DFT results

a (110)-oriented ordered MgS0.5Se0.5 surface [#122] (8.2 Å slab) was studied in GAM, where its IP equals 5.96 eV.
Within HSE06, an Al-on-Ge substitution (next to 4 Cu and 4 V) in ZrVCu2Ge4 [#99] (substitution level 1/16) is found to have a substitution energy E_sub of -0.20 eV.
Within r2SCAN, HgPb2Br4 [#12] is found to have a volume of 38.9 A^3/atom.
Within HISS, LaAu2Ag2 [#139] is found to have an average DOS within approximately ±0.2 eV of the Fermi level of 0.317 states/eV per atom.
Hf2Ni2Au [P4/mbm] was studied in HSE06 (remark: doubtful: it includes the strain energy of another functional's geometry), where its formation energy from the elements equals -0.60 eV/atom.
a (110)-oriented Y5RuIr4 surface [#123] (7.2 Å slab) was studied in r²SCAN+SOC, where its WF equals 3.86 eV.
A Zr-on-Hf substitution (site 1 of 2) in Hf4NbC5 [#12] (substitution level 1/12) was studied in OFR2, where its average DOS within approximately ±0.4 eV of the Fermi level equals 0.212 states/eV per atom.
The neutral Ba vacancy in BaMg2As2O8 [#148] (52-atom supercell, referenced to the pure elements) was studied in WC (remark: doubtful: it includes the strain energy of another functional's geometry), where its defect formation energy equals 11.33 eV.
Within PBEsol, NbW3C4 [#42] is found to have a longitudinal sound speed in the polycrystalline material of 7.155 km s⁻¹, a transverse acoustic velocity v_T in polycrystalline form of 4.228 km s⁻¹ and a Debye characteristic temperature from elastic data of 636.4 K.
Within LDA, the (010) surface of CaNiAl [Pbcm] (3.7 Å film) (remark: doubtful: it includes the strain energy of another functional's geometry) is found to have a surface energy γ of 1.47 J m⁻².
a (110)-oriented Hf2Zr3C2N3 surface [#139] (6.9 Å slab) was studied in HSE06, where its calculated band gap equals 0.00 eV.
Neutral Cs on the K site in Cs4KCuO2Se [#123] (calculated in a cell of 36 atoms) was studied in HSE06, where its calculated largest gap near E_F equals 2.100 eV and its calculated E_LUMO − E_HOMO equals 2.100 eV.
A vanadium-on-Ga substitution in hexagonal InGaO3 [#194] (substitution level 1/6) was studied in r²SCAN0, where its calculated E_LUMO − E_HOMO equals 3.135 eV, its total spin magnetic moment of the cell equals 2 μB and its maximum local spin moment equals 1.629 μB.
Within r2SCAN, a neutral Se vacancy (next to 6 In) in In5Ga2Te5Se2 [P1] (42-atom cell) is found to have an average DOS within approximately ±0.4 eV of the Fermi level of 0.347 states/eV per atom.
BiGa2AlN4 [#40] was studied in MACE-MPA-0 (machine-learned potential), where its volume equals 13.3 A^3/atom.
BaAg3Sn [I4mm] was studied in PBEsol, where its calculated band gap equals 0.00 eV.
Within optB88-vdW, the (100) surface of Cs2NbCl4I2 [I4/mmm] (15.4 Å film) is found to have an average DOS within approximately ±0.2 eV of the Fermi level of 1.277 states/eV per atom.
A (100) film of NbNi8 (about 11 Å thick ({110} on the underlying cubic axes)) was studied in HSE06, where its total magnetic moment per atom equals 0.49 μ_B/atom.
a (111)-oriented Cs2CeI6 surface [#225] (13.6 Å slab) was studied in PBEsol, where its average nearest-neighbor distance equals 3.215 Å, its geometric slab thickness excluding atomic radii equals 10.23 Å and its shortest interatomic distance d_min equals 2.978 Å.
Within r2SCAN, Ga substituting for Al in Fe3Al [Fm-3m] (1 in 8) is found to have a length of lattice vector a of 5.783 Å, an avg. dopant–NN distance (8 neighbors) of 2.500 Å and a relative change in volume per atom of 0.035 %.
Pt3S4 [#223] was studied in SevenNet-l3i5 (machine-learned potential), where its elastic tensor component C11 equals 77.22 GPa, its elastic tensor component C12 equals 162.6 GPa, its elastic tensor component C44 equals 17.48 GPa and its largest normal-mode wavenumber at the simulation cell's Brillouin-zone center equals 445.9 cm-1.
Within r²SCAN+D3(BJ)-ATM, a (11-20)-oriented BaAu6Ge surface [#166] (10.2 Å slab) is found to have a WF of 4.55 eV.
P substituting for V (site 1 of 3) in V5S8 [C2/m] (5% P) was studied in PBEsol, where its average DOS within approximately ±0.4 eV of the Fermi level equals 0.636 states/eV per atom, its DOS spin polarization near E_F equals 15.54 %, its total spin magnetic moment of the cell equals 4.926 μB and its maximum local spin moment equals 1.410 μB.
ordered GaTe0.5S0.5 [#186] was studied in PET-OMat-S+D3(BJ) (machine-learned potential), where its G_VRH equals 16.42 GPa, its E_VRH equals 41.60 GPa, its elastic tensor component C11 equals 80.67 GPa, its elastic tensor component C12 equals 21.51 GPa, its elastic tensor component C13 equals 10.33 GPa and its elastic tensor component C33 equals 40.25 GPa.
The neutral B vacancy in CaVB4 [#191] (calculated in a cell of 24 atoms) was studied in revTPSS, where its average DOS within approximately ±0.4 eV of the Fermi level equals 0.374 states/eV per atom.
Within HSE06, a Bi-on-Se substitution (site 2 of 2) in Cu2CdSnSSe3 [#8] (substitution level 1/12) is found to have a calculated E_LUMO − E_HOMO of 0.000 eV.
Within HSE06, AlB2-type uranium disilicide is found to have a calculated band gap of 0.00 eV.
a (001)-oriented HfMoGe surface [#62] (16.5 Å slab) was studied in r²SCAN+D3(BJ), where its WF equals 4.35 eV.
A Si-on-P substitution in ordered InP0.4As0.2Sb0.4 [#8] (substitution level 1/6) was studied in MACE-MPA-0 (machine-learned potential), where its substitution energy E_sub equals 1.05 eV.
As measured, bulk Sr2FeNbO6 (cubic double perovskite, Fm-3m) has a band gap of 2.06 eV. Within HISS, a (010)-oriented surface of Sr2FeNbO6 (strontium iron niobate) [#14] (8.3 Å slab) (remark: not the ground state) is found to have a calculated band gap of 3.52 eV.
Within optPBE-vdW, a (110)-oriented Ba2Sn3O8 surface [#12] (17.1 Å slab) is found to have an IP of 5.11 eV.
Within r2SCAN, a (001)-oriented anticotunnite magnesium silicide surface (16.0 Å slab) is found to have a surface energy γ of 0.81 J m⁻².